Relaxed structures from a DFT study of the aqueous equilibrium [FeI(H2O)5]²⁺ + I⁻ ⇌ [FeI2(H2O)4]⁺ + H2O

They can include metastable forms and fragments. Learned potentials proposed many of the starting structures.

A dissolved species (1 Fe, 8 H, 2 I and 4 O atoms, charge +1, sextet), relaxed in B3LYP-D4 in a continuum of water:
15
pbc="F F F"
Fe 0.345 0.116 -0.585
I 2.664 -1.166 -0.887
I 0.191 1.327 -2.915
O -1.539 0.96 0.11
O -0.903 -1.491 -1.134
O 1.124 1.784 0.439
O 0.256 -0.72 1.433
H -0.779 -1.932 -1.992
H 1.403 1.592 1.351
H -2.259 0.321 0.249
H -0.633 -0.852 1.805
H 1.838 2.31 0.041
H -0.977 -2.201 -0.473
H 0.754 -1.53 1.632
H -1.485 1.483 0.928

A dissolved species (1 Fe, 8 H, 2 I and 4 O atoms, charge +1, sextet), relaxed in B3LYP-D4 in a continuum of water:
15
pbc="F F F"
Fe 0.219 0.688 0.146
I -1.206 2.914 0.243
I 2.642 1.582 0.703
O -0.15 0.161 2.165
O 0.474 0.828 -1.953
O 0.998 -1.343 -0.067
O -1.576 -0.47 -0.306
H 1.118 0.201 -2.326
H 1.958 -1.446 -0.172
H -2.431 -0.012 -0.263
H 0.434 -0.531 2.522
H -1.057 -0.141 2.351
H -1.686 -1.28 0.223
H -0.337 0.71 -2.479
H 0.6 -1.863 -0.787

A dissolved species (1 Fe, 6 H, 2 I and 3 O atoms, charge +1, sextet), relaxed in B3LYP-D4 in a continuum of water:
12
pbc="F F F"
Fe -0.338 -0.487 0.213
I -2.469 -1.46 -0.864
I 0.422 -1.676 2.365
O 0.645 1.117 -0.624
O -1.389 1.012 1.265
O 0.947 -1.613 -1.026
H 1.899 -1.591 -0.823
H -0.886 1.535 1.914
H 1.529 0.989 -1.009
H 0.649 1.973 -0.162
H -1.888 1.659 0.737
H 0.879 -1.456 -1.985

A dissolved species (1 Fe, 8 H, 2 I and 4 O atoms, charge +1, sextet), relaxed in B3LYP-D4 in a continuum of water:
15
pbc="F F F"
Fe -0.52 0.527 -0.056
I -3.031 0.533 0.774
I -0.31 2.918 -1.157
O 1.566 0.059 -0.532
O -0.27 -1.499 0.713
O 0.244 1.186 1.807
O -0.985 -0.425 -1.89
H 1.691 -0.772 -1.021
H 2.083 0.725 -1.015
H 0.591 -1.683 1.126
H -0.937 -1.841 1.331
H 0.17 0.535 2.527
H 1.179 1.455 1.795
H -0.314 -0.338 -2.59
H -1.157 -1.38 -1.812

A dissolved species (1 Fe, 8 H, 2 I and 4 O atoms, charge +1, sextet), relaxed in B3LYP-D4 in a continuum of water:
15
pbc="F F F"
Fe -0.188 0.652 -0.312
I 0.25 1.501 -2.776
I -1.456 2.722 0.725
O 0.937 -1.184 -0.711
O -0.465 -0.485 1.535
O -1.932 -0.403 -0.867
O 1.686 1.262 0.449
H 0.477 -2.006 -0.469
H 1.265 -1.324 -1.615
H 0.331 -0.943 1.856
H -0.826 -0.017 2.306
H -2.22 -1.043 -0.192
H -1.917 -0.889 -1.709
H 1.706 1.605 1.359
H 2.351 0.551 0.418

A dissolved species with 12 outer waters (1 Fe, 32 H, 2 I and 16 O atoms, charge +1, sextet), relaxed in B3LYP-D4 in a continuum of water:
51
pbc="F F F"
Fe -0.661 1.075 -0.928
I 1.59 -0.005 -2.3
I -1.082 3.044 -2.648
O -2.324 1.472 0.292
O -1.925 -0.226 -1.874
O 0.537 2.208 0.285
O -0.23 -0.478 0.518
H -1.931 -0.368 -2.87
H 1.185 1.718 0.875
H -2.802 0.665 0.622
H -0.585 -0.295 1.445
H 1.024 3.022 -0.051
H -2.019 -1.112 -1.442
H 0.712 -0.678 0.63
H -2.071 1.98 1.108
O 2.291 1.106 1.93
H 2.336 0.135 2.11
H 3.186 1.353 1.651
O -3.489 -0.749 1.339
H -3.169 -1.496 0.786
H -4.453 -0.837 1.386
O 2.379 -1.595 2.469
H 2.311 -2.09 1.613
H 3.233 -1.85 2.85
O 0.271 -1.941 4.209
H -0.041 -2.858 4.167
H 1.042 -1.901 3.591
O -1.256 -0.12 2.912
H -0.811 -0.819 3.458
H -2.145 -0.449 2.67
O -1.283 2.624 2.523
H -0.493 2.747 1.964
H -1.186 1.708 2.867
O 1.882 4.318 -0.523
H 2.37 4.026 -1.333
H 2.57 4.513 0.132
O 2.134 -2.847 0.056
H 2.086 -2.164 -0.638
H 1.291 -3.322 -0.017
O -1.961 -0.649 -4.468
H -2.801 -1.04 -4.751
H -1.279 -1.35 -4.616
O 0.117 -2.434 -4.667
H 0.685 -1.987 -4.014
H -0.082 -3.295 -4.267
O -2.006 -2.414 -0.296
H -1.851 -3.346 -0.509
H -1.173 -2.06 0.081
O 3.066 3.345 -2.795
H 4.035 3.301 -2.763
H 2.778 2.414 -2.772
